formula	space group	system	theory	remark	result
tetragonal strontium titanate	-	Na atom occupying a Sr lattice site paired with a Na atom occupying a Sr lattice site, charge -1, spin 1/2, about C1 symmetry, nucleus: Sr with 12 O at 2.63 to 2.92 Å, 2.92 Å from the atom with the most spin	DD-PBE0 on HSE06 geometries	this charge is never the stable one; some of the distortion may be the host's own	⁸⁷Sr QCC (eQV_zz/h) 8.05 MHz; local spin population from Voronoi analysis -0.003 electrons
hydroxyl-covered monoclinic HfO$_2$($\bar{1}$11) with OH densities of 2.3 nm⁻² (terminal) and 2.3 nm⁻² (bridging)	-	surface O atom (bonded to 2 Hf, and to C of the adsorbate; 0.7 Å below the adsorbate-free surface's top heavy atom) beside intact adsorbed Co(CO)3(NO), surface coverage 0.76 nm⁻²	r2SCAN on r2SCAN+rVV10 geometries	a bond of the surface opens	O Bader charge (ground state) -1.29 e; q$_{Bader}$(O) with the core hole (hole charge included) -0.78 e
amorphous In-Zn oxide (In:Zn = 1:1)	-	O atom (bonded to 2 In and 2 Zn; 3.49 Å from the defect) at an O vacancy holding two H (charge +2; as one H on metal and a hydroxyl; the missing O was bonded to 2 In and 2 Zn; nearest metals Zn at 1.9 Å, In at 2.1 Å, Zn at 2.6 Å, In at 3.0 Å and In at 3.6 Å)	DFT (r2SCAN)	not checked against measurements; a learned potential made the glass; without the cell's charged background, about 0.2 eV higher per unit of positive charge; with the core hole its sign may differ	O 1s XPS binding energy shift (initial-state approximation) referenced to the mean of all O sites in the defect-free film 0.02 eV; O 1s binding energy shift without final-state effects, relative to the same atom in the absence of the defect 0.01 eV
AuAl2	Fm-3m	B trapped at a vacancy of Al, B next to 7 Al and 1 Au, one Au atom moved from its own site to a site of Al, including the vacancy's formation, B taken from α-rhombohedral B, removed Al referred to the pure element	r2SCAN+rVV10 on rescaled r2SCAN geometries	not checked against measurements	energy of solution ΔE$_{sol}$ (ZPE not included) 2.45 eV
RuAl	Pm-3m	In on Al's site, rich limits set by the pure elements or spontaneous vacancies, ignoring other compounds	DFT (r2SCAN)	not checked against measurements	solution energy of In under Ru-rich conditions, relative to bulk In 0.63 eV; solution energy of In under Al-rich conditions, relative to bulk In 2.05 eV
zircon-type ZrSiO$_4$	-	Si vacancy defect, μ$_{tot}$(q = -1) = 1 μB, μ$_{tot}$(q = -2) = 0 μB, q = -1 in a metastable atomic configuration	DD-r2SCAN	one charge is never the lowest (negative U)	mass-weighted displacement ΔQ between charge states -1 and -2 4.11 amu^½ Å; maximum atomic displacement between charge states -1 and -2 0.36 angstrom
CH3O adsorbed on Rh(111) precovered with 3.0 PF3 per nm²	-	1.01 nm² cell	rev-vdW-DF2	this method missed its lab check on clean surfaces	ΔE$_{form}$ with CH$_4$, H$_2$O and H$_2$ gases as the energy reference 0.79 eV; ΔΔE_ads vs. clean surface (positive = weaker binding) -0.04 eV
wurtzite aluminum nitride	-	Na atom occupying an Al lattice site, total magnetic moment 1 μB for q = -1 and 0 μB for q = -2	r2SCAN + one-dimensional multiphonon theory with HSE06 coupling	from an extrapolated curve; other routes probably dominate; such values missed their lab check badly, and real capture can be far faster	direct multiphonon-emission cross section for valence-band hole capture at 300 K, q = -2 5e-19 cm²
single niobium adatom on the clean (100) surface of silicon with a p(2×2) buckled-dimer reconstruction	-	not reacted with the substrate	r2SCAN+rVV10	this method missed its lab check; the intact adatom is only metastable	energy released on adsorbing a free atom from vacuum (positive if exothermic) 5.75 eV
wet-etch step in which aqueous F⁻ breaks the Ge-O bond of Ge(OH)$_3$-OSiH$_3$ (cluster model for SiGe oxide)	-	with 2 extra explicit water molecules and 1 M etchant, via an associative route	DLPNO-CCSD(T)/CBS//B3LYP-D4 plus ωB97M-V/SMD solvation	this method missed its lab check	activation free energy at 25 °C (largest rise from the reactants or any earlier minimum) 50.6 kJ/mol; log10 k (Eyring, per bond, k in s⁻¹, 25 °C, 1 M etchant) 3.9
reaction Ir(C2H4)2(acac)* → Ir(C2H4)2* + acac* on Ir(111) precovered with 5.6 NH per nm²	-	1.61 nm² cell, acac: acetylacetonate	r2SCAN+rVV10//rev-vdW-DF2	the same calculation in rev-vdW-DF2 missed its lab check on clean surfaces' barriers; the layer has a lower arrangement that the search missed; the search may have missed a lower arrangement of the layer	forward activation barrier from the adsorbed reactant 0.55 eV; transition-state energy relative to the gas-phase reactant -1.49 eV; transition-state energy relative to that on the clean surface, both referenced to the gas phase 1.10 eV
near-interface hydrogen interstitial in a-HfO$_2$/ML-WSe$_2$	-	depth 0.4 Å in 1L-WSe$_2$ (from interface 2), 1 O neighbours at q = +1, 2 Hf neighbours at q = -1	r2SCAN+rVV10	one site in one model; its depth differs with its charge; the same calculation in HSE06 missed its lab check	effective Hubbard correlation energy U of the defect at charge 0 -3.16 eV